First-principles data

crystal	symmetry	case	theory	result
TaNb2Te6	C2/m	-	r2SCAN+rVV10	density of states at the Fermi energy 0.35 per eV per atom
Ba3Au3Zn	C2/m	-	DFT-r2SCAN	V_zz(Zn) 6.53 ×10²¹ V/m²; Zn quadrupolar asymmetry parameter η_Q 0.18; unsigned quadrupole coupling constant (QCC) of Zn 19.2 MHz; highest-frequency Zn NQR line 5.74 MHz
Ni2CuSn	Fm-3m	Sn-119 Moessbauer spectrometry	DFT-r2SCAN	Sn isomer shift δ (vs. CaSnO3 or SnO2) 1.31 mm/s; Mössbauer quadrupole splitting of tin 0.00 mm/s
Ag2TeO3	P21/c	-	DFT-r2SCAN	bulk modulus B_0 38 GPa
WO(PO4)	C2/c	-	r2SCAN+U	mean W spin magnetic moment including the spin polarization it induces 1 μB
Rb4ScPa3Te8	R-3m	-	r2SCAN+rVV10	avg. Bader vol. (Rb) 29.4 Å^3; avg. Bader vol. (Sc) 12.7 Å^3; avg. Bader vol. (Pa) 24.7 Å^3; avg. Bader vol. (Te) 47.0 Å^3
NaFeIn2F6	Fm-3m	-	DFT-HSE06	theoretical direct gap E_g^dir 2.95 eV
BaBi2Sb	C2/m	-	r2SCAN+rVV10	ε_2 at 0.5 eV excluding the intraband (Drude) term 33; ε_2 at 0.75 eV excluding the intraband (Drude) term 32; ε_2 at 1 eV excluding the intraband (Drude) term 27; ε_2 at 1.25 eV excluding the intraband (Drude) term 31; ε_2 at 1.5 eV excluding the intraband (Drude) term 23; ε_2 at 2 eV excluding the intraband (Drude) term 19
CeAu2In	Fm-3m	-	DFT-r2SCAN	5s orbital population per In atom (occupied states) 1.3; barycentre of the filled part of the In 5s band referenced to the Fermi energy -5.46 eV; 5p orbital population per In atom (occupied states) 2.2; barycentre of the filled part of the In 5p band referenced to the Fermi energy -2.63 eV
MnGaAl3	Imma	-	DFT-r2SCAN	density of states at the Fermi energy 0.30 per eV per atom
Fe3Co3Si2	Pmmm	-	DFT-r2SCAN	relative change in magnetic moment per unit volumetric strain, (dM/M)/(dV/V) 0.53; bulk modulus of elasticity 226 GPa
CaCo4Sn6	I-42m	-	DFT-r2SCAN	shortest Co–Sn bond length 2.49 Å; shortest Ca–Sn bond length 3.20 Å
KCuPuBr5	C2/c	-	r2SCAN+rVV10	shortest Cu–Br bond length 2.42 Å; shortest Pu–Br bond length 2.87 Å; shortest K–Br bond length 3.23 Å
PbFeP2O7	P21/c	-	DFT-HSE06	maximum absolute site-projected moment within Fe spheres 3.42 μB
YMgRh4Al2	P4/mmm	-	DFT-r2SCAN	bulk modulus B_0 160 GPa
Hf2SbTe2	P21/m	-	r2SCAN+rVV10	Hf 5d partial density of states at the Fermi level per eV per Hf atom 0.93; Sb 5s partial density of states at the Fermi level per eV per Sb atom 0.009; Sb 5p partial density of states at the Fermi level per eV per Sb atom 0.18; Te 5s partial density of states at the Fermi level per eV per Te atom 0.006; Te 5p partial density of states at the Fermi level per eV per Te atom 0.15